crystal, symmetry, system, functional, result
InNiO3 (indium nickel oxide), "Pnma, #62", "(100) facet, 10.6 Å thick", r²SCAN, DOS near EF (about ±0.2 eV) 0.163 states/eV per atom; electron spin polarization in an energy window around EF 98.34 %
CaSn2Te3 (calcium tin telluride), "Immm, #71", "(010) facet, 9.4 Å thick", GGA-PBEsol, electron affinity 3.6 eV